Computed values

With r²SCAN, we obtain for an O atom (bonded to 3 In and 1 Zn at 2.04 to 2.41 Å) in a-InZnO (In:Zn = 2:1) (defect-free, quenched sample 4) (remark: such values missed their lab check; a learned potential made the glass) a ¹⁷O quadrupolar coupling constant C_Q of 4.32 MHz and a η (EFG) of 0.42.

Calculations on an O atom (bonded to 2 In, 1 Ga and 1 Zn; 3.53 Å from the defect) at an O vacancy with one H 3.5 Å away (charge -1; as H on metal; the missing O was bonded to 1 In and 3 Zn; the metals nearest to the vacant site are In at 1.6 Å, In at 1.8 Å, Zn at 2.0 Å, Zn at 3.6 Å and In at 3.9 Å) in a-InGaZnO₄ obtained at a quenching rate of 270 K ps⁻¹ with LAK on r2SCAN geometries (remark: such values missed their lab check; a learned potential made the glass; metals trap two of the electrons, and in HSE06 such forms are almost never as stable as charge +1; includes a lasting rearrangement of the glass) yield a ¹⁷O quadrupolar coupling constant C_Q of -3.57 MHz.

Calculations on an O atom (bonded to 1 Ga and 3 Zn at 1.83 to 2.40 Å) in non-crystalline In–Ga–Zn oxide with [In]:[Ga]:[Zn] = 1:3:6 (defect-free, quenched sample 5) with HSE06 on r2SCAN geometries (remark: such values missed their lab check; a learned potential made the glass) yield a ¹⁷O quadrupolar coupling constant C_Q of 3.35 MHz.

Calculations on an O atom (bonded to 1 In, 1 Ga and 1 Zn; 2.84 Å from the defect) at an O vacancy holding two H (charge +2; as one H on metal and a hydroxyl; the missing O was bonded to 1 In and 2 Ga; nearest metals Ga at 1.9 Å, In at 2.1 Å, Ga at 2.5 Å, In at 3.1 Å and Ga at 3.5 Å) in non-crystalline In–Ga–Zn oxide with [In]:[Ga]:[Zn] = 2:3:1 with HSE06 on r2SCAN geometries (remark: such values missed their lab check; a learned potential made the glass) yield a ¹⁷O quadrupolar coupling constant C_Q of 5.45 MHz.

Calculations on an O atom (bonded to 2 In and 1 Ga; 2.48 Å from the defect) at an O vacancy holding two H (charge 0; as two H on metals; the missing O was bonded to 3 In and 1 Ga; nearest metals In at 2.1 Å, Ga at 2.2 Å, In at 2.4 Å, In at 2.4 Å and Ga at 3.7 Å) in non-crystalline In–Ga–Zn oxide with [In]:[Ga]:[Zn] = 3:2:1 with HSE06 on r2SCAN geometries (remark: such values missed their lab check; a learned potential made the glass) yield a ¹⁷O quadrupolar coupling constant C_Q of 5.24 MHz.

With HSE06 on r2SCAN geometries, we obtain for an O atom (bonded to 4 In; 3.73 Å from the defect) at interstitial H (charge -1; as a hydroxyl; nearest metals Zn at 2.6 Å, Zn at 2.6 Å, In at 2.7 Å, In at 2.7 Å and Zn at 3.0 Å) in a-InZnO (In:Zn = 1:1) (remark: such values missed their lab check; a learned potential made the glass; it may ionize in a larger cell; metals trap two of the electrons, and in HSE06 such forms are almost never as stable as charge +1; includes a lasting rearrangement of the glass) a ¹⁷O quadrupolar coupling constant C_Q of 1.30 MHz.

Calculations on an O atom (bonded to 3 In; 3.59 Å from the defect) at an O vacancy (charge 0; the missing O was bonded to 1 In and 2 Ga; nearest metals Ga at 1.5 Å, In at 2.1 Å, Ga at 2.1 Å, In at 3.0 Å and In at 3.5 Å) in amorphous In-Ga oxide (In:Ga = 2:1) with r²SCAN (remark: such values missed their lab check; a learned potential made the glass) yield a ¹⁷O quadrupolar coupling constant C_Q of 5.76 MHz and a η (EFG) of 0.27.

With LAK on r2SCAN geometries, we obtain for an O atom (bonded to 1 In, 1 Ga and 2 Zn; to 1 Ga and 2 Zn without the defect; 2.94 Å from the defect) at two interstitial H from a split H2 (charge 0; as one H on metal and a hydroxyl; the metals nearest to either H are Zn at 1.6 Å, In at 2.7 Å, In at 2.8 Å, Zn at 2.8 Å and In at 3.1 Å) in non-crystalline In–Ga–Zn oxide with [In]:[Ga]:[Zn] = 2:1:2 (remark: such values missed their lab check; a learned potential made the glass) a ¹⁷O quadrupolar coupling constant C_Q of -2.19 MHz.

Calculations on an O atom (bonded to 3 In; 3.08 Å from the defect) at an O vacancy with one H 3.3 Å away (charge -1; as H on metal; the missing O was bonded to 3 In; the metals nearest to the vacant site are In at 1.4 Å, In at 1.9 Å, In at 2.3 Å, In at 3.1 Å and In at 3.8 Å) in In₂O₃ (amorphous) with LAK on r2SCAN geometries (remark: such values missed their lab check; a learned potential made the glass; metals trap two of the electrons, and in HSE06 such forms are almost never as stable as charge +1) yield a ¹⁷O quadrupolar coupling constant C_Q of 3.38 MHz.

With HSE06 on r2SCAN geometries, we obtain for an O atom (bonded to 3 Ga at 1.85 to 1.89 Å) (the higher in coupling of 2 such) in a-GaZnO (Ga:Zn = 5:1) (defect-free, quenched sample 7) (remark: such values missed their lab check; a learned potential made the glass) a ¹⁷O quadrupolar coupling constant C_Q of 5.88 MHz.

Calculations on an O atom (bonded to 1 Ga and 2 Zn; 2.99 Å from the defect) at interstitial H (charge -1; as a hydroxyl; nearest metals Ga at 2.3 Å, Zn at 2.4 Å, Zn at 2.6 Å, Zn at 2.7 Å and Zn at 2.9 Å) in a-GaZnO (Ga:Zn = 1:1) with HSE06 on r2SCAN geometries (remark: such values missed their lab check; a learned potential made the glass; metals trap two of the electrons; the sign means little, as η is near 1) yield a ¹⁷O quadrupolar coupling constant C_Q of -4.35 MHz.

With r²SCAN, we obtain for an O atom (bonded to 4 In at 2.08 to 2.39 Å) in non-crystalline In–Ga–Zn oxide with [In]:[Ga]:[Zn] = 10:1:1 (defect-free, quenched sample 5) (remark: such values missed their lab check; a learned potential made the glass; the sign means little, as η is near 1) a ¹⁷O quadrupolar coupling constant C_Q of -2.26 MHz and a η (EFG) of 0.96.

Calculations on an O atom (of a hydroxyl; neighbours Ga at 1.98 Å (which has 4 O), Zn at 2.05 Å (4 O), In at 2.23 Å (6 O); H at 1.023 Å; 1.02 Å from the defect) at interstitial H (charge +1; as a hydroxyl; nearest metals Zn at 2.4 Å, Ga at 2.5 Å, In at 2.6 Å, In at 2.8 Å and In at 2.9 Å) in non-crystalline In–Ga–Zn oxide with [In]:[Ga]:[Zn] = 4:1:1 with r²SCAN (remark: such values missed their lab check; a learned potential made the glass) yield a ¹⁷O quadrupolar coupling constant C_Q of -3.02 MHz and a η (EFG) of 0.42.

With LAK on r2SCAN geometries, we obtain for an O atom (bonded to 2 Ga and 2 Zn; 3.98 Å from the defect) at an O vacancy holding one H (charge +1; as H on metal; the missing O was bonded to 1 In, 1 Ga and 1 Zn; nearest metals Zn at 1.9 Å, In at 2.2 Å, In at 3.0 Å, Zn at 3.1 Å and Zn at 3.1 Å) in amorphous In-Ga-Zn oxide (In:Ga:Zn = 2:1:3) (remark: such values missed their lab check; a learned potential made the glass; includes a lasting rearrangement of the glass) a ¹⁷O quadrupolar coupling constant C_Q of -4.06 MHz.

With LAK on r2SCAN geometries, we obtain for an O atom (bonded to 1 Ga and 2 Zn; 2.81 Å from the defect) at an O vacancy holding two H (charge 0; as two H on metals; the missing O was bonded to 1 Ga and 3 Zn; nearest metals Ga at 1.8 Å, Zn at 2.0 Å, Zn at 2.7 Å, Zn at 2.8 Å and Zn at 3.1 Å) in a-GaZnO (Ga:Zn = 1:5) (remark: such values missed their lab check; a learned potential made the glass) a ¹⁷O quadrupolar coupling constant C_Q of 4.62 MHz.

Calculations on an O atom (bonded to 4 In at 2.09 to 2.39 Å) (the lower in coupling of 2 such) in amorphous In-Zn oxide (In:Zn = 5:1) (defect-free, quenched sample 3) with r²SCAN (remark: such values missed their lab check; a learned potential made the glass) yield a ¹⁷O quadrupolar coupling constant C_Q of -2.12 MHz and a η (EFG) of 0.47.